Computed values

* cubic CaSiO3 perovskite in Pm-3m: PBEsol (remark: without LO-TO splitting) maximum zone-center phonon frequency (no LO-TO splitting) 730 cm-1
* rhombohedral InTi<sub>2</sub>N in No. 166: HSE12s density of electronic states g(E) within roughly 0.2 eV on either side of the Fermi level 0.398 states/eV per atom, mean Fermi velocity ⟨v<sub>F</sub>⟩ 3.353 10⁵ m/s
* tetragonal Ge<sub>2</sub>Sn in No. 119: HSE12s calculated electronic band gap 0.00 eV
* trigonal NbVHf<sub>2</sub>N<sub>4</sub> in No. 156: PBEsol calculated electronic band gap 0.00 eV
* triclinic Nb<sub>2</sub>Ta<sub>2</sub>Hf in No. 2: r2SCAN density of electronic states g(E) within roughly 0.4 eV on either side of the Fermi level 1.274 states/eV per atom, highest zone-center phonon frequency of the computed cell 182.9 cm-1
* Cu5Si in P-62m: HSE06 (remark: without LO-TO splitting) maximum zone-center phonon frequency (no LO-TO splitting) 277 cm-1
* Nb2IrPd in P4/mmm: PBEsol elastic constant C<sub>13</sub> 166.6 GPa, elastic constant C<sub>33</sub> 399.4 GPa, elastic constant C<sub>44</sub> 132.2 GPa, direction-averaged ω<sub>p</sub> 6.554 eV, free-carrier plasma energy in the ab plane 6.956 eV, ω<sub>p</sub> ∥ c 5.663 eV
* tetragonal RhCuMo<sub>2</sub> in No. 139, on the lattice of Mo2IrRh: r2SCAN basal-plane resistivity scaling figure of merit (ρ<sub>0λ</sub>) 6.403 10⁻¹⁶ Ω m², ρλ figure of merit for c-axis transport 10.28 10⁻¹⁶ Ω m²